DFT results

CsNaS in P4/nmm, #129, under 1 GPa pressure; HSE06@PBE; computed energy gap 3.7 eV